DFT results

When an In atom (neighbours O at 2.01, 2.06, 2.07 and 2.13 Å; nearest metal In at 3.18 Å; 3.41 Å from the defect) at an O vacancy (charge +1; the missing O was bonded to 1 In, 1 Ga and 1 Zn; nearest metals In at 2.3 Å, Zn at 2.3 Å, Ga at 2.6 Å, Zn at 3.2 Å and Zn at 3.4 Å) in low-density amorphous structure of InGaZnO4 at 5.53 grams per cubic centimetre is calculated with LAK on r²SCAN geometries (remark: a learned potential made the glass; it may ionize in a larger cell), the spin-up minus spin-down s-electron count in the atomic PAW sphere is 0.003 electrons, the p-projected spin density integrated over the atomic PAW sphere is -0.001 electrons and the local d spin magnetization in the PAW sphere is -0.001 electrons.